| crystal | space group | functional | remark | top zone-centre optical mode [cm^-1] |
|---|---|---|---|---|
| intermetallic ZrPt$_2$Cu | I4/mmm | PBEsol | without LO-TO splitting | 211 |